DFT results

compound & space group & case & theory & remark & result \\
\hline
ordered Ge$_{0.1875}$Si$_{0.8125}$ & Pmm2, No. 25 & neutral silicon on the germanium site (site 3 of 3), germanium-rich, 32 atoms/cell & rev-vdW-DF2 & doubtful: it includes the strain energy of another functional's geometry & defect formation enthalpy ΔH$_{f}$ -0.12 eV \\
Sn$_{2}$PdAg$_{7}$Au$_{2}$ & Cm, No. 8 & - & PBEsol & doubtful & mixing enthalpy with respect to Amm2 AuAg$_{4}$Sn and Amm2 AuPd$_{4}$Sn -20.24 meV per atom \\
CuTa$_{5}$ & C2/m, No. 12 & (1 1 0) face, 9.6 Å thick film & HSE12s & - & theoretical electronic band gap 0.00 eV \\
ordered PbSnS$_{1.5}$Te$_{0.5}$ & P$\bar{1}$, No. 2 & (1 0 0) face, 20.7 Å thick film & optPBE-vdW & doubtful: the cells may differ in a second way, such as a distortion that only some of them made, so their differences needn't come from the stated change & electron affinity 4.47 eV \\
PbScIO$_{6}$ & P312, No. 149 & (11$\bar{2}$0) face, 10.7 Å thick film & LDA & - & electron affinity 5.25 eV \\
AlReMn & I4mm, No. 107 & - & PBEsol & doubtful: it relaxed to a cell whose proportions differ from the given one's by over 8% & density of states within about 0.4 eV of the Fermi energy 0.575 states/eV per atom; mixing enthalpy with respect to I4/mmm Mn$_{2}$Al and I4/mmm Re$_{2}$Al 2.14 meV per atom \\
AlAuNiHf & P$\bar{3}$m1, No. 164 & tantalum incorporated on the hafnium sublattice, substituted fraction x = 1/8 & optB88-vdW & - & density of states within about 0.4 eV of the Fermi energy 0.460 states/eV per atom \\
GaBa$_{4}$ & I4/m, No. 87 & neutral barium vacancy, supercell of 25 atoms & PBEsol & - & density of states within about 0.4 eV of the Fermi energy 1.108 states/eV per atom \\